First-principles data

Compound  Symmetry  System  Theory  Result
Li2InBS4  Aem2  -  PET-MAD-S 1.6 (machine-learned potential)  transverse speed of sound in a polycrystal 2.919 km/s; elastic Debye temperature 362.4 K
H4Pb2CuO4Br2  P4mm  on the lattice of H4Pb2CuO4Cl2  r²SCAN  net magnetic moment 0.08 μB/atom